Calculated properties

According to r²SCAN, an O atom (bonded to 2 In and 1 Ga; 3.21 Å from the defect) at an O vacancy (charge 0; the missing O was bonded to 1 In, 1 Ga and 1 Zn; nearest metals Zn at 1.7 Å, Ga at 1.7 Å, In at 2.5 Å, Ga at 2.6 Å and In at 2.9 Å) in amorphous InGaZnO4 (remark: not checked against measurements; a learned potential made the glass; includes a lasting rearrangement of the glass; with the core hole its sign may differ) has a ΔE_B(O 1s, initial state) with respect to the pristine-film O average of 0.03 eV and an O 1s binding energy shift without final-state effects, relative to the same atom in the absence of the defect of 0.10 eV.